We ran HSE on Y2Cu2Se (No. 187) and found that its E_f is -0.90 eV atom⁻¹.
We ran r²SCAN on Sc2TiNbGe2 (No. 115) (+1.5% (001) biaxial strain) and found that its lattice strain Δd/d_0 of the (001) planes is -0.821 %.
We ran LDA on Y2Ag2MgGa2 (No. 1) (P1 atomic arrangement) (remark: doubtful: it includes the strain energy of another functional's geometry) and found that its E_f is -0.41 eV atom⁻¹.
We ran PBEsol+SOC on U2RuGa8 (No. 123) (uniaxial strain ∥ [001]: +2.4%, transverse dimensions constant) (remark: not the ground state; doubtful) and found that its average DOS within approximately ±0.4 eV of the Fermi level is 1.175 states/eV per atom, its largest local magnetic moment (spin contribution) is 1.196 μB and its magnitude of the largest atomic orbital magnetic moment is 1.410 μB.
When Ca6Mg2CN (No. 123) is calculated with GGA-PBEsol, the average DOS within approximately ±0.2 eV of the Fermi level is 0.895 states/eV per atom.
When Au2Cu2O3 (No. 141) is calculated with MACE-MPA-0 (machine-learned potential), the E_f is -0.42 eV atom⁻¹.
When V2Fe (No. 139) (keeping the V2Ru lattice) is calculated with PET-OMat-S (machine-learned potential), the compression modulus is 175 GPa.
We ran GGA-PBEsol on Mo3Co3Cu (R3m) (at 8 GPa) and found that its a-axis length is 2.611 angstrom, its c is 44.03 angstrom, its theoretical density is 10.12 g/cc, its average nearest-neighbour interatomic distance is 2.517 angstrom, its minimum first-shell distance around Mo is 2.517 angstrom and its first-shell Mo bond distance (max.) is 2.904 angstrom.